First-principles data

PBEsol predicts that CuAu-I ordered In₀.₅Ga₀.₅As [P4̄m2] (+3% uniaxial strain along [110]) has an average transverse strain of -0.974 %. PBE predicts that MoHfP₂ [P3̄m1] (+1.2% uniaxial strain along [11-20]) has an average transverse strain of -0.301 %.